GaAlFe4Zr4 in C2/m was studied in rev-vdW-DF2 (remark: doubtful: it includes the strain energy of another functional's geometry), where its enthalpy of formation equals -0.4 eV per atom.
ZnAgYLa in P4mm was studied in PET-MAD-S 1.6 (machine-learned potential) (remark: without LO-TO splitting), where its ω_max(Γ) equals 137 1/cm.
Within WC, CaCuO2 in P4/mmm (+1.6% biaxial strain in the (110) plane, other dimensions held) is found to have a computed band-gap energy of 0.0 eV. Experimentally, unstrained CaCuO2 (P4/mmm) has a band gap of 1.5 eV.
Within HSE06, NiZrTi in I4mm is found to have a density of states within about 0.2 eV of the Fermi energy of 0.923 states/eV per atom and a Fermi-surface average of v_F of 2.921 10⁵ m/s.